Compound & Symmetry & System & Functional & Workfunction [eV] \\
\hline
WMo2O8 & P-3m1, #164 & freestanding sheet, 1 monolayer & r²SCAN+rVV10 & 5.86 \\
NbPt8 & I4/mmm, #139 & (001) surface plane, 3.9 Å thin film & r²SCAN & 5.59 \\